Q: What does r²SCAN+rVV10//rev-vdW-DF2 give for Al(C2H5)F on Al-terminated ZrAl3(110) with the ZrAl₃-type (D0₂₃) structure (remark: the same calculation in rev-vdW-DF2 missed its lab check)?
A: The ΔE_f [Al(s), CH4(g), HF(g), H2(g) reference] is -1.16 eV.

Q: What does HISS give for Y_Hf near the a-HfO2/a-InGaZn4O7 interface (in a-HfO2 at 0.7 Å from interface 1, site with 5 bonds to O, E_F set at the a-InGaZn4O7 valence-band edge, against hcp Y and hcp Hf phases) (remark: one site in one model; a hybrid's energy for a metal is a doubtful reference; not checked against measurements)?
A: The E^f (q = +1) is -0.19 eV and the E^f (q = -1) is 4.15 eV.

Task: estimate the HISS result for interstitial O atom in the vicinity of the a-HfO2/a-In3GaZn2O8 interface (0.3 Å into the amorphous In3GaZn2O8 from interface 2, bonded to 1 Hf + 1 In + 1 O at charge 0, bonded to 2 Hf + 1 In at charge -2, Fermi level at the VBM of amorphous In3GaZn2O8, against O2 molecules) (remark: one site in one model; its depth differs with its charge; not checked against measurements).
Answer: E^f (q = -2) 6.15 eV

Q: What does RPBE//rev-vdW-DF2 give for N adatom on Rh(111) with a preadsorbed N,N′-dimethylacetamidinate coverage of 2.5 nm⁻² (1.57 nm² cell, Me-amd: N,N'-dimethylacetamidinate) (remark: the same calculation in rev-vdW-DF2 missed its lab check on clean surfaces)?
A: The ΔE_form (ref. NH3(g) and H2(g)) is 0.79 eV.